Al$_2$PAs (space group Pmn2$_1$), uniaxial strain ∥ [010]: +2.4% by DFT (PBEsol) => atomic volume 21.9 Å3/atom
In$_2$Al$_3$CuSe$_8$ (space group P-4) by evGW0@r2SCAN => 589 nm reflectivity 21.34 %, refractive index n (λ = 589 nm) 2.701, extinction coefficient k at 589 nm 0.192, refractive index n (λ = 193 nm) 2.592, extinction coefficient k at 193 nm 1.688
NaCsPo (space group P4/nmm) by r2SCAN meta-GGA => calculated energy gap 1.91 eV
Rb2LiAuH6 (space group I4/mmm), +1% uniaxial strain along [100], other dimensions held by HSE06 hybrid DFT => ⟨d$_{NN}$⟩ 1.942 angstrom, minimum first-shell distance around H 1.634 angstrom, maximum distance from H to its first-shell neighbors 1.775 angstrom
PdRh$_6$Fe (space group Pmm2) by HISS (remark: not the ground state) => net spin moment 1.47 Bohr magnetons per atom
CoIr$_2$Ru (space group Pmmm), up-up-down magnetic order by PBEsol+SOC (remark: doubtful) => total energy relative to the calculation initialised with parallel magnetic moments 7.183 meV per Co atom
normal spinel SnMg$_2$O$_4$ (space group Fd-3m) by DFT (PBEsol) (remark: doubtful) => hole effective mass (harmonic mean over directions) 0.727 m_0
TaSrNO$_2$ (space group Ima2), -4.5% equibiaxial strain in (001), other strain components zero by evGW0@r2SCAN => calculated direct band gap 2.108 eV; vs experiment: unstrained TaSrNO2 (perovskite, I4/mcm): optical gap 2.1 eV (powder, 298 K, diffuse reflectance onset)